Calculated properties

- SrPb₂Al₃Ge₃H₃ [R3, No. 146]: PET-MAD-S 1.6 (machine-learned potential) (remark: doubtful: the cell and its end members may not have kept one structure) energy of mixing from SrAlGeH and PbAlGeH in the P3m1 structure 5.563 meV/atom